When the solute element Au at the (111)-oriented free surface of Cu (copper) (space group Fm$\bar{3}$m, #225) (unreconstructed, with the A step (close-packed, with a square microfacet), on the vicinal (557) surface with terraces 12.4 Å wide, one Au per 7.6 Å of step, relative to Au in place of a top-layer Cu atom in the terrace's middle) is calculated with r2SCAN+rVV10 on rescaled PBEsol geometries (remark: not checked against measurements), the site energy (in place of a step-edge Cu atom) is -0.04 eV, the site energy (in place of a top-layer Cu atom at the step's foot) is 0.08 eV, the site energy (attached to the step as an adatom, with the extra Cu atom at the bulk's energy) is 0.18 eV and the site energy (as an adatom on the terrace, with the extra Cu atom at the bulk's energy) is 0.86 eV.